With harmonic transition-state theory on rev-vdW-DF2, we obtain for the conversion of adsorbed Ir(acac)3 into adsorbed Ir(acac)2 plus adsorbed acac on Ir(211) covered beforehand with 1.1 acac per nm² (1.82 nm² cell, acac: acetylacetonate) (remark: this method missed its lab check on clean surfaces' barriers; DFT didn't follow the whole path; may be too fast, as any rise to the separated fragments isn't counted) a log10 of the forward rate coefficient in s⁻¹ at 200 °C of 0.3, a log10 of the forward rate coefficient in s⁻¹ at 300 °C of 2.5 and a log10 of the forward rate coefficient in s⁻¹ at 400 °C of 4.1. Calculations on an ordered monolayer of the aminosilane C15H36N2Si (O-H* + R-SiMe2(NMe2) → O-SiMe2R* + HNMe2, R = 11-aminoundecyl) on α-quartz SiO2(0001) with a surface concentration of geminal silanols of 9.7 × 10¹⁴ cm⁻² (1.95 molecules/nm², 2 per cell) with rev-vdW-DF2 (remark: this kind of calculation missed its lab check; such changes were mostly too negative) yield a ΔΦ (vacuum level shift, no band bending) of -0.86 eV. With rev-vdW-DF2, we obtain for the reaction Si3H8* → SiH3SiH2* + SiH3* on Si-terminated IrSi(011) (axes b < a < c) precovered with 5.1 F per nm² (simulation cell of 1.57 nm² in the surface plane) (remark: not checked against measurements; an adsorbed state may be short-lived; it may split as it lands; a bond is so stretched that an adsorbate may be little more than its pieces) a reaction energy with each species adsorbed separately of -2.76 eV. Calculations on a metal with a share of the trapped electrons at an O vacancy holding one H (charge -1; with two electrons trapped on metals) in amorphous Ga-Zn oxide (Ga:Zn = 5:1) with HSE06 ΔSCF on r2SCAN geometries (remark: not checked against measurements; a learned potential made the glass; without the cell's charged background, about 0.2 eV higher per unit of positive charge; some sites include a lasting rearrangement of the glass) yield a site-averaged Ga 2p CLS (52 Ga sites, site BE minus mean Ga BE in the defect-free film) of -0.61 eV, a min. ΔBE(Ga 2p) (52 Ga sites, vs. mean Ga BE of the defect-free film) of -1.19 eV, a Ga 2p chemical shift with respect to the average Ga 2p binding energy in the defect-free film, highest of 52 sites where that atom is gallium of -0.22 eV, a Ga 2p core-level shift (CLS) averaged over the 38 sites with 3 O as bonded neighbours and referenced to the mean Ga binding energy in the defect-free film of -0.61 eV, a Ga 2p core-level binding energy shift relative to the Ga average in the defect-free film, averaged over the 7 sites bonded to 3 O and 1 H of -0.53 eV and a Ga 2p core-level shift (CLS) averaged over the 5 sites with 4 O as bonded neighbours and referenced to the mean Ga binding energy in the defect-free film of -0.65 eV. Calculations on an O atom (bonded to 2 In and 1 Ga; 3.84 Å from the defect) at an O vacancy holding two H (charge +2; as one H on metal and a hydroxyl; the missing O was bonded to 2 In and 2 Ga; nearest metals Ga at 2.0 Å, In at 2.3 Å, Ga at 2.3 Å, In at 3.0 Å and In at 3.3 Å) in a-InGaO (In:Ga = 1:1) with HSE06 on r2SCAN geometries (remark: such values missed their lab check; a learned potential made the glass) yield a NQCC C_Q for ¹⁷O of 5.18 MHz. With RPBE, we obtain for Zr solute at the (10-13)[1-210] symmetrical tilt grain boundary in hcp Ru (1 solute atom per 0.67 nm²) (remark: the same calculation in r2SCAN missed its lab check) a solute binding energy at the most stable site relative to a substitutional site in bulk Ru, negative if bound of -0.91 eV. With r2SCAN ΔSCF on r2SCAN+rVV10 geometries, we obtain for an O atom (in C7H12HfNO; bonded to H and Hf, and to Hf of the surface) of the adsorbed product of the step O-Hf(C5H5)(NMe2)2* + H2O → O-Hf(C5H5)(NMe2)(OH)* + HNMe2 (earlier: HfCp(NMe2)3 binds at O-H and loses NMe2 as HNMe2) on amorphous HfO2 with a surface OH density of 6.7 nm⁻² (coverage = 0.84/nm2) (remark: its lab check passed, but had no case like this; one small patch, and a learned potential made the glass; the product may have lower forms) an O 1s core-level binding energy (CLBE, from the surface's pre-adsorption vacuum level, aligned to one measured peak) of 536.36 eV, a XPS chemical shift of O 1s from the substrate component of 2.01 eV, an initial-state part of BE(O 1s) − BE(substrate O 1s) of 0.93 eV and a final-state component of the O 1s CLS (referenced to the substrate line) of 1.08 eV. With ωB97M-V/SMD//B3LYP-D4, we obtain for the aqueous cleavage of the Si-N bond of Si(NH2)2(OH)-NHSiH3 (a cluster model of silicon nitride) by HF (6 further explicit waters, etchant at 1 mol/L, associative path) (remark: this method missed its lab check; in ωB97M-V/SMD it lies below a neighboring minimum, so is no barrier from that side) a Gibbs energy of the sixth transition state relative to the separated reactants, H transfer, 25 °C of -37.4 kJ mol⁻¹. With ωB97M-V/SMD//B3LYP-D4, we obtain for Si-N bond breaking in silicon nitride (modeled by the cluster SiH(OH)2-NHSiH3) by an aqueous etchant of HF plus HCl (3 extra explicit H2O, [preassociated etchant] = 1 M, associative mechanism) (remark: this method missed its lab check) an electronic energy ΔE of the prereaction complex referenced to the free reactants of -64.9 kJ mol⁻¹, an electronic energy of TS1 (Si–F bond formation and H transfer) relative to the separated reactants of -48.1 kJ mol⁻¹, an Eel(adduct intermediate) − Eel(separated reactants) of -111.9 kJ mol⁻¹, an electronic energy ΔE of the second TS (rupture of the Si–N bond) measured from the separated reactants of -89.3 kJ mol⁻¹ and an electronic energy change from the isolated reactants to the product complex of -148.7 kJ mol⁻¹. With rev-vdW-DF2, we obtain for the band of the Al-O stretch of O bonded to Al and two Zn (one mode per cell) at the reacting site after the step AlMe2* → AlMe* + Me* (earlier: AlMe3 monomer dissociates at its bond to Me) on adsorbate-free amorphous InGaZnO4 (lateral cell size 1.2 nm²) (remark: not checked against measurements; one small patch, and a learned potential made the glass; the product may have lower forms) an integrated IR absorption intensity per cell, polarised along the surface normal of 64 km/mol. Calculations on a lithium–zirconium defect pair (Li_Ga–Zr_Ga) in beta-Ga2O3 in C2/m (charge +1, spin 1, on the Ga site with 4 O at a mean 1.84 Å and the Ga site with 6 O at a mean 2.00 Å, about C1 symmetry, nucleus: Ga with 6 O at 1.93 to 2.06 Å, 2.01 Å from the atom with the most spin) with PBEsol on HSE06 geometries yield a ⁶⁹Ga quadrupolar coupling constant CQ of 10.6 MHz and an integrated spin magnetization in the atom's Voronoi volume of -0.006 electrons. Calculations on Ge on Al's site at the threading edge (a-type) dislocation in AlN in P6_3mc (Burgers vector 1/3⟨11-20⟩, line along [0001], glide plane (1-100), core structure: 4 ring, one defect per 10.0 Å of line) with DFT-r2SCAN yield a nearest-neighbour distance of Ge in the bulk, charge state +1 of 1.87 Å and a Löwdin partial charge of Ge in the bulk for the +1 charge state of 1.27 e. With r2SCAN+rVV10, we obtain for a Cl atom (bonded to Al, and to Cu of the surface; Cl-Al 2.20 Å, Cl-surface Cu 2.60 Å) of intact adsorbed Al2Cl6 on clean Cu(111) (coverage = 1.14/nm2) (remark: partly dissociated, with a bond stretched by over 18%; at best metastable, as a reacted form is lower) a z − z(top heavy atom of the adsorbate-free surface) of 2.6 Å. Calculations on an O atom (bonded to 2 In and 1 Ga; 2.52 Å from the defect) at an O vacancy with one H 3.9 Å away (charge -1; as H on metal; the missing O was bonded to 2 In and 1 Zn; the metals nearest to the vacant site are Ga at 1.1 Å, Zn at 1.8 Å, Zn at 2.0 Å, In at 3.3 Å and Zn at 3.4 Å) in amorphous In-Ga-Zn oxide (In:Ga:Zn = 3:1:1) with HSE06 on r2SCAN geometries (remark: such values missed their lab check; a learned potential made the glass; it may ionize in a larger cell; metals trap two of the electrons, and in HSE06 such forms are almost never as stable as charge +1) yield a NQCC C_Q for ¹⁷O of 5.42 MHz. With DFT-HSE06, we obtain for Nb on Ga's site in zinc-blende GaP in F-43m a q_max (stable charge states) of 1 e and a lowest charge state that is stable of -1 e. Calculations on a free-standing 1.13 nm thick (10-11) film of NbSi2 in P6_222 (29-layer slab, Si-terminated on both sides, outermost Si–Si interlayer spacing 0.67 Å before relaxation) with DFT-r2SCAN (remark: partly reconstructed from the ideal cut) yield an electronic density of states at the Fermi energy, N(EF) of 0.319 states/(eV atom). With binary-encounter-Bethe (BEB) theory on G0W0 levels//ωB97X-D3(BJ), we obtain for gaseous Mg(OH)2 (name: dihydroxomagnesium) (remark: not checked against measurements) a total electron ionization cross section at 12 eV of 0.278 Å², a total electron ionization cross section at 15 eV of 1.18 Å², a total electron ionization cross section at 20 eV of 2.65 Å², a total electron ionization cross section at 30 eV of 4.64 Å², a total electron ionization cross section at 50 eV of 6.40 Å² and a total electron ionization cross section at 70 eV of 6.87 Å². With DFT-r2SCAN, we obtain for sulfur at an interstitial site in TiSi2 in Fddd (S on the Si site with the host atom pushed off it, p(S2) = 1 bar, assuming no compound formation) (remark: not checked against measurements; the lowest interstitial has a host atom off its site, which may take a high barrier to reach) a log10 of the sulfur solubility (atoms per host atom) at 800 °C of -12.1. With DFT-PBEsol, we obtain for cation-codoped polar orthorhombic HfO2 containing Ba (3.12% of cation sites) and Ta (6.25% of cation sites) (0 GPa, Hf29Ta2BaO64 quasirandom supercell, single configuration) a ⟨ε^S⟩, static relative permittivity of 23.9, a long-axis (a) static dielectric constant, strain-clamped of 21.4, an ε22^S (static) of 27.0 and a clamped static relative permittivity along the polar axis c of 23.5. With DD-r2SCAN, we obtain for an oxygen self-interstitial in baddeleyite (ZrO2) (spin magnetic moments of 0 and 1 μB in charge states 0 and -1, respectively) (remark: a lower electronic state was found; one charge is never the lowest (negative U); one vibration describes it poorly; the host also self-traps holes; from an extrapolated curve; such barriers missed their lab check, and real ones can be far lower) a hole capture barrier from Marcus theory (initial charge state -1) of 0.01 eV. With r2SCAN molecular dynamics, we obtain for one impact of a neutral 75 eV Ar atom on bare Si(100)-p(2×2) surface with asymmetric dimers (impinging along the normal, 0.1 Å off the middle of the widest gap between top atoms, lateral distances 2.00 Å to Si sitting 1.4 Å below the top and 0.10 Å to Si sitting 2.7 Å below the top, 0 K slab, when the force on the projectile peaks) (remark: one trajectory, not a mean) a F_projectile of 113.8 eV/Å, a rNN(projectile–Si) of 1.27 Å and a kinetic energy (KE) of the impinging particle of 19.15 eV. With rev-vdW-DF2, we obtain for SiH2CH3(ads) on (Co,Si)-terminated CoSi(100) with CO(ads) already present at 3.4 nm⁻² (simulation cell of 1.17 nm² in the surface plane) a total net Bader charge summed over the adsorbate atoms of 0.16 e, an adsorption-induced work function change of -0.29 eV and a wavenumber of the stiffest harmonic adsorbate mode of 3009 cm^-1. Calculations on an O atom (bonded to 1 In, 2 Ga and 1 Zn; to 2 Ga and 1 Zn without the defect; 3.12 Å from the defect) at an O vacancy (charge +2; the missing O was bonded to 2 In and 1 Ga; nearest metals In at 1.4 Å, In at 2.5 Å, Zn at 2.9 Å, Ga at 3.0 Å and Zn at 3.3 Å) in amorphous In-Ga-Zn oxide (In:Ga:Zn = 5:1:3) with HSE06 on r2SCAN geometries (remark: such values missed their lab check; a learned potential made the glass; includes a lasting rearrangement of the glass) yield a NQCC C_Q for ¹⁷O of -2.41 MHz. Calculations on a Cl atom (bonded to Si, and to W of the surface; one of 2 alike) of intact adsorbed Si(nPr)Cl3 on clean W(110) (coverage = 0.88/nm2) with r2SCAN on r2SCAN+rVV10 geometries (remark: at best metastable, as a reacted form is lower) yield a Cl Bader charge (ground state) of -0.76 e, a net Bader charge of the core-ionized chlorine atom, core-hole charge included of -0.16 e and an adsorbate Bader electron gain in the core-hole state (overstates charge transfer) of 0.47. Calculations on a C atom (bonded to 3 H and N; one of 2 alike) of intact adsorbed SiMe3(NMe2) on bare Pd(111) (coverage 0.95 per nm²) with r2SCAN ΔSCF on r2SCAN+rVV10 geometries (remark: its lab check passed, but had no case like this) yield a binding energy of the C 1s photoemission line (zero at the Fermi level, calibrated using one measured line) of 285.15 eV. With LAK on r2SCAN geometries, we obtain for an In atom (with a share of the trapped electrons; neighbours O at 2.06, 2.15, 2.33 and 2.64 Å; nearest metal Zn at 2.53 Å; 3.44 Å from the defect) at interstitial H (charge -1; as a hydroxyl; nearest metals Zn at 2.3 Å, Zn at 2.4 Å, Ga at 2.6 Å, Zn at 2.8 Å and Ga at 3.1 Å) in amorphous multicomponent oxide with In, Ga and Zn cations in a mole ratio of 1:2:1 (remark: such values missed their lab check, which had only other elements; a learned potential made the glass; metals trap two of the electrons, and in HSE06 such forms are almost never as stable as charge +1; the sign means little, as η is near 1) a ¹¹⁵In NQCC (C_Q) of -394 MHz and an asymmetry parameter η of the electric field gradient tensor of 0.91. With LAK with a full core hole on r2SCAN geometries, we obtain for an O atom (neighbours Zn at 1.97 Å (which has 4 O), Zn at 1.98 Å (5 O), Zn at 2.07 Å (4 O), In at 2.16 Å (5 O); 2.86 Å from the defect) at an O vacancy (charge +2; the missing O was bonded to 2 In and 2 Zn; nearest metals In at 1.8 Å, Zn at 2.2 Å, Zn at 2.5 Å, In at 2.9 Å and Zn at 3.2 Å) in a-InZnO (In:Zn = 1:5) (remark: such values missed their lab check; a learned potential made the glass) a chemical shift of the O K absorption edge onset vs. the same atom with the defect absent of -1.86 eV and an E_centroid(with defect) − E_centroid(without defect) for the same atom's O K-edge absorption of -0.01 eV. Calculations on a regular C-C bond with added NH near the interface of SiO2 on the polar faces of 4H-SiC (model 4) (1.1 Å into the 4H-SiC from interface 1, the Si face, (0001), of 4H-SiC against SiO2) with DFT-r2SCAN (remark: one site in one model; a lower structure may be missing; the defect moves or rebonds away from this site; its depth differs with its charge; not checked against measurements) yield a binding energy (positive if bound) relative to a free NH radical (Fermi level at the VBM of 4H-SiC) of 3.80 eV. With DFT-r2SCAN, we obtain for an O atom (bonded to 3 In and 1 Zn; to 2 In and 2 Zn without the defect; 2.99 Å from the defect) at an O vacancy holding two H (charge 0; as two H on metals; the missing O was bonded to 3 In and 1 Zn; nearest metals In at 1.7 Å, Zn at 2.3 Å, In at 2.4 Å, In at 2.7 Å and In at 3.6 Å) in a-InZnO (In:Zn = 1:3) (remark: such values missed their lab check; a learned potential made the glass) a NQCC C_Q for ¹⁷O of 2.69 MHz and an asymmetry parameter η of the electric field gradient tensor of 0.73. With optB86b-vdW on r2SCAN geometries, we obtain for dissolved Ir in NiSi2 in Fm-3m (rich limits set by the pure elements or spontaneous vacancies, ignoring other compounds) (remark: the same calculation in r2SCAN missed its lab check; this route is in doubt) an activation energy for Ni-vacancy-mediated diffusion at equilibrium under Ni-rich conditions, referenced to the most stable site of 6.66 eV and an equilibrium Ea for Ni-vacancy-assisted diffusion from the ground-state site, Si-rich of 5.24 eV. Calculations on an ordered monolayer of the phosphonic acid C6H6F9O3P (R-PO(OH)2 → RPO3H* + ½ H2, R = 1H,1H,2H,2H-perfluorohexyl) on bare Pt(111) (2.5 molecules per nm², 1 per cell) with r2SCAN+rVV10 on rev-vdW-DF2 geometries (remark: not checked against measurements) yield an average reaction energy per adsorbate (uncoated surface and gas as reference, negative = favourable) of -1.53 eV and a work function of the bare surface of 5.83 eV. Calculations on a Ga atom (neighbours O at 1.79, 1.83, 1.89 and 1.99 Å; nearest metal Zn at 2.76 Å; 2.69 Å from the defect) at an O vacancy (charge +2; the missing O was bonded to 2 Ga and 1 Zn; nearest metals Ga at 1.8 Å, Zn at 2.5 Å, Ga at 2.6 Å, Ga at 2.7 Å and Ga at 3.4 Å) in amorphous Ga-Zn oxide (Ga:Zn = 1:1) with HSE06 ΔSCF on r2SCAN geometries (remark: not checked against measurements; a learned potential made the glass; includes a lasting rearrangement of the glass; without the cell's charged background, about 0.2 eV higher per unit of positive charge) yield a Ga 2p chemical shift in binding energy, referenced to the average of all Ga sites in the defect-free film of 1.04 eV.